First-principles data

According to r2SCAN+rVV10, the band of the N-H stretch of hydrogen-bonded NH2 bonded to Hf and Si (one mode per cell) at the reacting site after the step N-H* + Hf(OMe)4 → N-Hf(OMe)3* + MeOH on β-Si3N4(0001) with 6.0 NH2 and 6.0 NH per nm² (1.5 nm² cell) (remark: such values missed their lab check in r2SCAN+rVV10; the product may have lower forms; rough for a hydrogen-bonded group) has a fundamental frequency in the Morse oscillator model of 3161 1/cm.